Calculated properties

When a neutral Sn antisite on the Rh site (10-fold site) in Rh5Sn7 (I4mm) (36-atom cell, Sn-rich growth conditions) is calculated with HSE06 hybrid DFT (remark: doubtful: it includes the strain energy of another functional's geometry), the defect formation energy is 0.84 eV. When a neutral Te vacancy (site 1 of 2) in In5Te6 (C2/m) (33-atom cell, In-rich) is calculated with vdW-DF2 (remark: doubtful: it includes the strain energy of another functional's geometry), the defect formation energy is 0.61 eV. When a neutral native P interstitial in Zr3Pd4P4 (Immm) (33-atom supercell, elemental reference states) is calculated with PET-OMat-S (machine-learned potential) (remark: doubtful: the cell, or its vacuum, may be too small for this result), the defect formation energy is 1.12 eV. When a neutral Au interstitial in AuSn3 (C2) (32-atom cell, Sn-rich) is calculated with MACE-MPA-0 (machine-learned potential), the defect formation energy is 0.41 eV.